amorphous SiO2 with 4.1 OH per nm², HfCl4 adsorbed on a full inhibitor layer of butyl(dimethylamino)dimethylsilane (bound by SiMe2(nBu)(NMe2) + H* → SiC6H15* + C2H7N; 2.1 per nm²), 1.45 nm² cell, gas at 10 Pa; transition-state theory on rev-vdW-DF2//r²SCAN+rVV10 (remark: not checked against measurements; one patch of a glass that a learned potential made; the slab has a lower form; with estimated vibrations); log10 of the equilibrium fractional coverage by the intact molecule at 250 °C, ignoring reactions: -7.2
In-Ga-Zn oxide (amorphous, 4:2:3 metal atomic ratio), O atom (bonded to 2 In and 1 Ga; 2.63 Å from the defect) at an O vacancy (charge 0; the missing O was bonded to 1 In, 1 Ga and 1 Zn; nearest metals Ga at 1.5 Å, In at 1.7 Å, Zn at 2.3 Å, In at 3.2 Å and Zn at 3.4 Å); DFT (r2SCAN) (remark: such values missed their lab check; a learned potential made the glass); ¹⁷O quadrupolar coupling constant C_Q: 4.77 MHz; EFG tensor asymmetry: 0.35
hydroxylated monoclinic HfO2(-111), with 2.3 terminal OH and 2.3 bridging OH per nm², C atom (in C9H24HfN3; bonded to 2 H, N and C; one of 3 alike) of the adsorbed product of the step O-H* + Hf(NEtMe)4 → O-Hf(NEtMe)3* + HNEtMe, coverage 0.76 per nm²; r²SCAN ΔSCF on r²SCAN+rVV10 geometries (remark: not checked against measurements; the product may have lower forms); carbon 1s core-electron binding energy shift (ΔCEBE) from C bonded to 2 H, N and C in gaseous tetrakis(ethylmethylamino)hafnium: -0.46 eV; initial-state part of the C 1s shift (relative to C bonded to 2 H, N and C in gaseous Hf(NEtMe)4): 0.65 eV; final-state (screening) part of the C 1s shift (relative to C bonded to 2 H, N and C in gaseous Hf(NEtMe)4): -1.11 eV
amorphous Ga-Zn oxide (Ga:Zn = 5:1), Zn atom (neighbours O at 1.90, 1.90 and 2.11 Å; nearest metal Ga at 2.89 Å; 2.04 Å from the defect) at an O vacancy (charge +1; the missing O was bonded to 2 Ga and 1 Zn; nearest metals Ga at 1.8 Å, Zn at 2.0 Å, Ga at 2.7 Å, Ga at 3.2 Å and Ga at 3.7 Å); HSE06 on r²SCAN geometries (remark: not checked against measurements; a learned potential made the glass; the isotropic part lacks core polarization; this form is never the stable one in HSE06); ⁶⁷Zn isotropic hyperfine parameter A_iso: 99.0 MHz; ⁶⁷Zn HFC tensor principal value of least magnitude: 92.0 MHz; intermediate-magnitude principal value of the ⁶⁷Zn hyperfine tensor: 94.0 MHz; zinc-67 principal hyperfine parameter A of largest magnitude: 109 MHz
the gas-phase dissociation GeMe3(OSiH3)⁺ → GeMe3 + SiH3O⁺ (rearranged); ωB97M-V//ωB97X-D3(BJ) (remark: not checked against measurements); dissociation energy D_0: 1.71 eV
monoclinic ZrO2 in P21/c, Co on Zr's site, with the pure elements as reservoirs; rev-vdW-DF2 with HSE06 band edges (remark: not checked against measurements); formation energy for E_F in the middle of the band gap: 8.96 eV; thermodynamically stable charge state at E_F = E_VBM + E_g/2: -2 e
gas-phase ion-pair formation e⁻ + RuCpEt(CO)2 → RuCpEt(CO)⁻ (rearranged) + CO⁺ + e⁻; r²SCAN-D4//ωB97X-D3(BJ) (remark: not checked against measurements); thermochemical reaction threshold ΔE(0 K): 14.83 eV
an O vacancy near the interface of monoclinic HfO2(001) on amorphous SiO2, 6.2 Å into the amorphous SiO2 from interface 1, at a site bonded to 2 Si; hybrid DFT (HSE06) (remark: one site in one model; a metastable level; this method missed its lab check); vertical charge-transition level from +1 to 0, measured from the m-HfO₂ valence-band maximum: 3.22 eV; lattice relaxation energy following the vertical +1 → 0 transition: 2.08 eV; vertical charge-transition level from 0 to +1, measured from the m-HfO₂ valence-band maximum: 0.16 eV; lattice relaxation energy following the vertical 0 → +1 transition: 0.99 eV; ΔQ between the relaxed geometries of charge states +1 and 0: 2.4 amu^½ Å
diamond cubic Si, Fe substitutional (Fe_Si), most stable geometry for each charge state; DFT (r2SCAN) (remark: the spin is unsure); E(+/0) - E_VBM: 0.04 eV; pressure dependence of the (+1/0) level above E_V, d(E_T − E_V)/dP: 2 meV/GPa; shift per unit pressure of the (+1/0) trap depth measured from the conduction band edge, E_C − E_T: -19 meV/GPa; vs experimental value: Si (Fd-3m): defect level above the valence band = 0.4 eV (for Fe, donor)
substitutional Sb on the S site in freestanding 1T-HfS₂ monolayer; hybrid DFT (HSE06) (remark: such values missed their lab check); E(0/-) - E_VBM: 1.46 eV; E_CBM - E(0/-): 0.73 eV; charge-state transition energy E(0/-1) on the absolute vacuum scale: -5.60 eV
gas-phase dissociation GeMe(CF3)⁻ → GeMe⁻ + CF3; ωB97M-V//ωB97X-D3(BJ) (remark: not checked against measurements); dissociation energy D_0: 3.49 eV
beta-Ga₂O₃ in C2/m, As atom occupying an O lattice site (As_O), charge +2, spin 1/2, on the O site with 3 Ga at a mean 1.91 Å, about C1 symmetry, nucleus: O with 1 As at 1.83 Å and 2 Ga at 1.93 to 2.13 Å, 1.83 Å from the atom with the most spin; hybrid DFT (HSE06) (remark: this charge is never the stable one); isotropic ¹⁷O HFCC: -6.04 MHz; oxygen-17 anisotropic hyperfine constant b, defined by A∥ = a + 2b: -9.87 MHz; ¹⁷O quadrupolar coupling constant C_Q: -6.45 MHz; asymmetry parameter of the electric-field-gradient (EFG) tensor: 0.88; N↑ − N↓ in the atom's Voronoi cell: 0.049 electrons; atomic s spin population ρ_s (PAW sphere): 0.001 electrons
HfZrO4 in Pc, La on Hf's site, polar orthorhombic phase, Hf and Zr in alternate (001) planes, charge +1, spin 1, about C1 symmetry, nucleus: O with 1 O at 2.08 Å, 1 Hf at 2.11 Å, 1 Zr at 2.12 Å and 1 La at 2.32 Å, 5.25 Å from the atom with the most spin; DD-PBE0 on HSE06 geometries (remark: a lower, rearranged state exists; the defect's images may have set the spin's place); isotropic ¹⁷O HFCC: -26.9 MHz; oxygen-17 anisotropic hyperfine constant b, defined by A∥ = a + 2b: -42.9 MHz; ¹⁷O quadrupolar coupling constant C_Q: -8.82 MHz; N↑ − N↓ in the atom's Voronoi cell: 0.523 electrons
zinc-blende AlP, F atom occupying a P lattice site (F_P), uncharged, F shifted off its lattice site, akin to an interstitial next to a vacancy, 1E20 defects per cm³; PBEsol (partly with r²SCAN force constants) + T-matrix and Boltzmann transport (remark: the same calculation in r2SCAN missed its lab check); thermal conductivity (lattice part, 200 K): 49.2 W/mK; thermal conductivity (lattice part, 400 K): 27.7 W/mK; thermal conductivity (lattice part, 600 K): 19.9 W/mK
F_O at the 180° domain wall parallel to (100) in the tetragonal phase of PbTiO₃, film lattice parameters a and b pinned to SrTiO₃, defect charge +1, on site (0.5, 0, 0.5) of the non-polar prototype cell, one defect in every 65 Å² of wall plane, wall held planar throughout its motion; r²SCAN on r²SCAN+rVV10 geometries (remark: not checked against measurements; uncorrected for its images' field, which can attract the wall); energy barrier for the domain wall to step through the defect in the easier direction: 0.448 eV; domain-wall step barrier through the defect, harder direction: 0.448 eV; overall energy barrier for the domain wall to pass the defect, easier direction: 0.448 eV; overall energy barrier for the domain wall to pass the defect, harder direction: 0.448 eV
SiC in P6₃mc, 4H, uniaxial tensile stress along [10-11]; DFT (r2SCAN); strain perpendicular to both the pulling direction and [-12-10] at 1% axial extension: -0.2 %; strain perpendicular to both the pulling direction and [-12-10] at 2.5% axial extension: -0.5 %; strain perpendicular to both the pulling direction and [-12-10] at 5% axial extension: -1.1 %; strain perpendicular to both the pulling direction and [-12-10] at 7.5% axial extension: -1.6 %; strain perpendicular to both the pulling direction and [-12-10] at 10% axial extension: -2.2 %; strain perpendicular to both the pulling direction and [-12-10] at 12.5% axial extension: -2.7 %
WZ Al₀.₆₇Sc₀.₃₃N(0001) between (0001)-oriented ruthenium plates with no voltage across them, single-domain film 8 cation planes thick, atomically sharp interfaces, less abundant cation ordered in zigzag chains, hexagonal close-packed ruthenium strained to match the film; PBEsol on r²SCAN+rVV10 geometries (remark: the same calculation in r2SCAN+rVV10 missed its lab check; includes any change in the interface's bonding); Δφ_Bn on switching P from pointing toward the electrode to pointing away from it: -0.30 eV
Re2Al in I4/mmm, interstitial Re; PBEsol + transition-state theory with r²SCAN vibrations (remark: the same calculation in r2SCAN missed its lab check on diffusion in compounds; a lower path may exist); lg D of the defect itself, ⊥ c, 300 °C, D in cm² s⁻¹: -8.4
gas-phase ion-pair formation e⁻ + AlMe2(PH3) → AlMe(PH3)⁺ + CH3⁻ + e⁻; ωB97M-V//ωB97X-D3(BJ) (remark: not checked against measurements); thermochemical reaction threshold ΔE(0 K): 8.69 eV
wurtzite-structure AlN with an overall cation-site Y fraction of 25% and the dopants placed only in every other basal plane, fully relaxed Al₃₆Y₁₂N₄₈ supercell; DFT-LDA (remark: not checked against measurements); a-axis lattice parameter: 3.258 Å; lattice parameter c: 5.138 Å
the gas-phase reaction Ca(dmap)2 → Ca(dmap) + dmap, dmap: 1-dimethylamino-2-propoxo; ωB97M(2)//PBE0-D3(BJ) (remark: not checked against measurements); ΔH_diss(298 K) of the bond: 455.6 kJ/mol
surface reaction CH₃OH* → CH₃* + OH* on the N termination of ε-phase TaN(10-11); rev-vdW-DF2; d(C–O) at the transition state for the bond being cleaved: 1.97 Å; ν_imag of the transition state (magnitude, slab frozen): 430 cm-1; total net Bader charge of the adsorbed species in the TS geometry: -0.37 e; ZPE correction to E_a,fwd: -0.14 eV
AlMe3 adsorbed on bare hexagonal La2O3(0001), adsorbed without dissociation, 0.83/nm²; rev-vdW-DF2//r²SCAN+rVV10 (remark: not checked against measurements); ΔE_ads relative to ½ Al2(CH3)6(g): -1.71 eV
a-InGaZnO₄ at a low density of 5.53 g/cm³, O atom (neighbours In at 2.03 Å (which has 4 O), In at 2.07 Å (5 O), In at 2.18 Å (6 O); 3.32 Å from the defect) at an O vacancy (charge +1; the missing O was bonded to 2 In and 2 Zn; nearest metals In at 1.9 Å, In at 2.2 Å, Zn at 2.4 Å, Zn at 3.1 Å and Zn at 3.6 Å); HSE06 on r²SCAN geometries (remark: a learned potential made the glass; this form is never the stable one in HSE06); s contribution to the local spin moment in the PAW sphere: 0.002 electrons; p-projected spin density integrated over the atomic PAW sphere: 0.047 electrons